Crystal; Symmetry; System; Functional; Remark; Result
monoclinic hafnia; P2₁/c; oxygen-site vacancy complexed with hafnium-site zirconium, O site in a shell of 3 Hf, mean radius 2.08 Å, charge states +1 and 0 with net moments of 1 μB and 0 μB respectively, the 0 state being metastable; HSE06; such barriers missed their lab check, and real ones can be far lower; "classical barrier to electron trapping by the defect in charge state +1, from configuration-coordinate curves 0.13 eV; activation barrier for capture of an electron at charge +1, Marcus model 0.09 eV"
beta-silicon nitride; -; silicon interstitial, net magnetization 1 μB (q = -1), 0 μB (q = -2); DD-r2SCAN; such barriers missed their lab check, and real ones can be far lower; "classical barrier to electron trapping by the defect in charge state -1, from configuration-coordinate curves 0.43 eV; activation barrier for capture of an electron at charge -1, Marcus model 0.02 eV"